We ran hybrid DFT (HSE06) on ε-gallium(II) selenide and found that its theoretical lowest direct bandgap is 1.64 eV. Experimentally, GaSe (P-6m2) has a smallest direct gap of 2.03 eV (ε, single crystal, optical absorption).
When BeIr in Pm-3m is calculated with DFT (r2SCAN), the density is 15.48 g/cm³, the energy above the lowest-energy combination of other phases is -121 meV/atom, the E_coh is 6.04 eV atom⁻¹ and the DOS at EF is 0.57 per eV per atom.
When LuB3O6 in R3c is calculated with r2SCAN, of the electrons alone, at long wavelengths, the linear birefringence is 0.101 and the optical index n is 1.699.
We ran DFT (r2SCAN) on CGaNSi in P3m1 (temperature: 300) and found that its phonon thermal conductivity κph in the direction where it is highest, from the Boltzmann equation with r2SCAN at 300 K is 221.09 W m-1 K-1, its average lattice thermal conductivity κL at 300 K without isotope scattering (Boltzmann transport equation, r2SCAN) is 223.45 W m-1 K-1, its Γ_4ph/Γ_total of heat-carrying phonons at 300 K (r2SCAN, BTE) is 2.3 %, its r2SCAN BTE mean free path Λ50 at 50% thermal conductivity accumulation at 300 K is 887.0 nm, its r2SCAN-BTE κl ∥ a at 300 K is 221.09 W m-1 K-1 and its lattice thermal conductivity along the b axis at 300 K (BTE, r2SCAN) is 221.09 W m-1 K-1.